CsScTe2 (#194)
functional: r2SCAN meta-GGA
min. optical phonon freq. at Γ (imag. as negative): 29.36 1/cm
average lattice thermal conductivity at 300 K: 2.014 W/mK
κL perpendicular to c at 300 K: 2.285 W/mK
c-axis component of the lattice thermal conductivity tensor at 300 K: 1.472 W/mK
mean phonon thermal conductivity κph at 300 K, excluding phonon-isotope scattering: 2.030 W/mK

Sn4Ge3PbSi2 (R3m)
functional: r2SCAN meta-GGA
atomic volume: 29 A^3/atom

Ba2AuP (#166)
functional: PET-MAD-S 1.6+D3(BJ) (machine-learned potential)
remark: without LO-TO splitting
highest phonon wavenumber at q = 0 (without LO–TO splitting): 195 1/cm

L21 NbRu2Al, -1.6% uniaxial strain along [001]
functional: r2SCAN meta-GGA
mass density: 9.249 g/cm3
⟨dNN⟩: 2.658 Å
shortest Ru–neighbor distance in the first coordination shell: 2.658 Å
largest Ru–ligand distance in the first coordination shell: 2.658 Å
strain averaged over the two transverse directions: 0.413 %

InGaB2N4 (#38), +3.6% uniaxial strain along [010]
functional: HSE06 hybrid DFT
calculated electronic band gap: 3.1 eV

Rb2ZnI3Cl (#71)
functional: DFT-LDA
effective mass of electrons: 0.41 m_e

CsKSe (F-43m)
functional: DFT (PBEsol)
formation energy from the elements: -1.1 eV/atom

Ca4Sn2TeSe5 (#12)
functional: HSE06 hybrid DFT
calculated electronic band gap: 1.7 eV